| formula | symmetry | system | functional | remark | result |
|---|---|---|---|---|---|
| monoclinic ZrO2 | P21/c | Nb on Zr's site next to Sc on Zr's site, charge +1, spin 1/2, about C1 symmetry, nucleus: O with 3 Zr at 2.04 to 2.18 Å, 2.87 Å from the atom with the most spin | r²SCAN on HSE06 geometries | a lower, rearranged state exists | CQ(¹⁷O) -1.07 MHz; spin density integrated over the atom's Voronoi cell 0.044 electrons |
| polar orthorhombic (Pca21) Hf0.75Zr0.25O2 with La on 6.25% of the cation sites and compensating vacancies on 1.56% of the O sites | - | stress-free, one quasi-random Hf23Zr7La2O63 cell, uniform polarization reversal with oxygen crossing the cation planes, through Pbcm | r²SCAN+rVV10 | - | mean distance moved by the anions relative to the cations 0.695 Å; path-averaged dynamical charge of the anion -2.04 e |
| a shorted capacitor of polar (Pca21) Hf0.5Zr0.5O2 (001) between TaC(001) electrodes | - | 8 cation planes thick, ordered alloy, rock-salt TaC strained to fit the film, abrupt single-domain model, polarization counted from cubic fluorite | PBEsol on r²SCAN+rVV10 geometries | not checked against measurements; the electrode is strained by up to 5.3% | out-of-plane E-field in the film (negative if depolarizing) -8.0 MV/cm |
| amorphous multicomponent oxide with In, Ga and Zn cations in a mole ratio of 1:3:6 | - | H atom (neighbours Zn at 1.58 Å (which has 2 O), Zn at 1.75 Å (3 O); nearest O at 2.57 and 2.84 Å) at an O vacancy holding one H (charge +1; as H on metal; the missing O was bonded to 1 Ga and 3 Zn; nearest metals Zn at 1.7 Å, Zn at 2.1 Å, Ga at 2.7 Å, Zn at 2.7 Å and Ga at 3.5 Å) | r²SCAN | such values missed their lab check, which had only other elements; a learned potential made the glass | C_Q(²H) 0.076 MHz; quadrupole asymmetry parameter η 0.29 |
| a-InZnO (In:Zn = 1:3) | - | Zn atom (bonded to 4 O; 2.79 Å from the defect) at an O vacancy (charge +2; the missing O was bonded to 4 Zn; nearest metals Zn at 1.5 Å, Zn at 1.9 Å, Zn at 2.8 Å, Zn at 2.9 Å and Zn at 3.0 Å) | LAK on r²SCAN geometries | such values missed their lab check; a learned potential made the glass; includes a lasting rearrangement of the glass | ⁶⁷Zn C_Q 25.8 MHz |
| SiO2(101) (α-cristobalite, single SiOH: 4.9 nm⁻²) | - | C atom (in C9H17N2O3Ti; bonded to 3 H and N; one of 4 alike) of the adsorbed product of the step O-Ti(C5H5)(NMe2)2* + O3 → O-Ti(NMe2)2(C5H5O3)* (earlier: TiCp(NMe2)3 binds at O-H and loses NMe2 as HNMe2), coverage 0.61 per nm² | r²SCAN ΔSCF on r²SCAN+rVV10 geometries | not checked against measurements; the product may have lower forms | core-level C 1s binding-energy shift (relative to C bonded to 3 H and N in gaseous TiCp(NMe2)3) 0.58 eV; initial-state part of the C 1s shift (relative to C bonded to 3 H and N in gaseous TiCp(NMe2)3) 1.07 eV; final-state (screening) part of the C 1s shift (relative to C bonded to 3 H and N in gaseous TiCp(NMe2)3) -0.49 eV |
| amorphous Ga-Zn oxide (Ga:Zn = 1:2) | - | O atom (bonded to 1 Ga and 2 Zn; 2.90 Å from the defect) at interstitial H (charge -1; as H on metal; nearest metals Ga at 1.6 Å, Zn at 2.9 Å, Zn at 3.1 Å, Ga at 3.2 Å and Zn at 3.4 Å) | r²SCAN | such values missed their lab check; a learned potential made the glass; usually not the lowest form at this charge | ¹⁷O quadrupole coupling C_Q (eQV_zz/h) 5.41 MHz; quadrupole asymmetry parameter η 0.31 |
| aqueous oxidation of the Si-P bond of Si(OH)3-PH2 (a cluster model of phosphorus-doped silicon) by HO2⁻ | - | 3 further explicit waters, etchant at 1 mol/L, an alternative to the lowest path found, multistep oxidation | DLPNO-CCSD(T)/CBS//B3LYP-D4 plus ωB97M-V/SMD solvation | this method missed its lab check | Gibbs free energy of activation ΔG‡ at 25 °C for the greatest climb from the reactants or any previously reached minimum 41.3 kJ mol⁻¹ |